{"compound": "In2Ga2P3As", "space_group": "R3m, #160", "method": "PBEsol", "remark": "doubtful: the gap is so narrow that the bands may be inverted", "electron effective mass [m_e]": 0.04}
{"compound": "gallium(III) nitride", "system": "biaxial ε_∥ = +1%, (0001) plane", "method": "GLLB-SC", "electron effective mass [m_e]": 0.17, "observed": "unstrained GaN (wurtzite, P63mc): electron mass = 0.2 m_e (at band edge)"}
{"compound": "Cd2SSe", "space_group": "Cm, #8", "system": "biaxial ε_∥ = +0.5%, (100) plane", "method": "PBE", "electron effective mass [m_e]": 0.09}
{"compound": "Sc5In2N7", "space_group": "I4/mmm, #139", "system": "biaxial ε_∥ = +2%, (110) plane", "method": "PBE", "remark": "doubtful: the gap is so narrow that the bands may be inverted", "electron effective mass [m_e]": 0.25}
{"compound": "HgZnSiTe4", "space_group": "I-4, #82", "method": "MS2", "electron effective mass [m_e]": 0.15}
{"compound": "AgHgBiS3", "space_group": "Cc", "method": "AM05", "electron effective mass [m_e]": 0.53}
{"compound": "Mg4Cd3O7", "space_group": "R-3m, #166", "system": "using the Mg4Zn3O7 cell parameters", "method": "r2SCAN", "electron effective mass [m_e]": 0.35}
{"compound": "zirconium germanate", "space_group": "C2/m, #12", "method": "PBEsol", "electron effective mass [m_e]": 0.58}